First-principles data

With HSE06+D3, we obtain for iron oxychloride (FeOCl) (Pmmn) (remark: in its own antiferromagnetic order) a magnetic moment per atom of 0.00 μB/atom.